## BaNi2Ga2 (space group No. 63), neutral B in an interstitial position, 30-atom supercell, referenced to the pure elements
BEEF-vdW results
remark: doubtful: it includes the strain energy of another functional's geometry
defect formation energy: 0.37 eV

## Ba4MgAg2 (space group No. 194), Au-on-Ag substitution, site fraction 1/12
BEEF-vdW results
density of states within about 0.4 eV of the Fermi level: 0.981 states/eV per atom

## SrBi2Al2O7 (space group No. 155)
HSE results
lattice constant a: 5.438 Å
lattice constant c: 23.49 Å

## ZrSi2-type HfGe2(110), 3.7 Å slab
HSE results
remark: doubtful: it includes the strain energy of another functional's geometry
surface energy: 1.66 J/m2

## CdIn4Sb4S (space group No. 160)
GGA-PBEsol results
volume: 32.8 Å³/atom

## Mg2CdSn3O6 (space group No. 8), neutral O monovacancy (site 3 of 3), 48-atom simulation cell
r²SCAN+D3(BJ) results
mean outward shift of the defect site's first shell of neighbours: -0.082 Å
largest shift of a host atom: 0.424 Å

## wurtz-stannite Cu2HgSiS4, Pb-on-Hg substitution, site fraction 1/4
r²SCAN results
lattice constant a: 7.795 Å
lattice constant b: 6.395 Å
lattice constant c: 6.273 Å
mean distance from the doped site to its 4 nearest neighbours: 2.813 Å
change in volume per atom: 1.714 %

## Sn6SiO8 (space group No. 216), Fe-on-Si substitution, site fraction 1/4
r²SCAN results
largest spin moment on one atom: 3.815 μB

## Ba5Zn4Ga(101) (space group No. 123), 11.7 Å slab
r²SCAN results
mean distance to the nearest neighbour: 3.316 Å
distance between the film's outermost nuclei: 10.82 Å
shortest distance between two atoms: 2.662 Å

## Y2Fe3Al (space group No. 166), neutral Fe antisite on the Al site, 24-atom simulation cell
LDA results
density of states within about 0.4 eV of the Fermi level: 1.161 states/eV per atom
spin polarisation near the Fermi level: -38.97 %
largest spin moment on one atom: 1.869 μB

## FeNiAs (space group P-62m)
PBEsol+DMFT results
remark: not the ground state
largest lasting moment of a d shell in the paramagnet: 1.332 μB
largest instantaneous moment of a d shell: 2.104 μB

## Ir4As4Te3Se (space group No. 146)
r²SCAN results
energy of formation: -0.53 eV/atom

## HfGeN2O(010) (space group No. 9), 12.3 Å slab
SG4 results
theoretical smallest direct gap: 1.957 eV

## Ag3Cd2BiO6 (space group C2/m), (010) surface, 5.1 Å film
WC results
surface energy: 0.66 J/m2

## Sn2BiTaO6 (space group No. 146), Sb-on-Sn substitution (site 2 of 2), site fraction 1/8
r²SCAN+rVV10 results
lattice constant a: 5.527 Å
lattice constant c: 19.68 Å
mean distance from the doped site to its 3 nearest neighbours: 2.022 Å
change in volume per atom: -1.700 %

## Co2Ge (space group No. 129)
r²SCAN results
net moment: 0.82 μB/atom

## ScZrRuCo (space group No. 99)
GGA-PBEsol results
volume: 15.8 Å³/atom

## MgCdZnSe3 (space group P63mc), (10-10) surface, 3.6 Å film
HSE results
theoretical band gap: 3.08 eV

## NbWS4 (space group No. 8), two-dimensional (2D) nanosheet, 1-layer
r²SCAN+D3(BJ) results
work function: 6.05 eV

## InGaCrAlO6 (space group No. 146)
GGA-PBEsol results
mean electron mass: 0.36 m_e

## CdZn3S2Te2 (space group P-4m2)
GGA-PBEsol results
theoretical widest gap near the Fermi level: 0.854 eV
theoretical gap between filled and empty levels: 0.854 eV

## CsHgTlCl6(11-20) (space group No. 149), 13.7 Å slab
N12-SX results
theoretical band gap: 3.60 eV

## AlB2PAs2 (space group Imm2)
WC results
mean electron mass: 0.35 m_e

## TeOSe (space group No. 11), Sb-on-Se substitution, site fraction 1/8
PET-OMat-S+D3(BJ) (machine-learned potential) results
substitution energy: 1.09 eV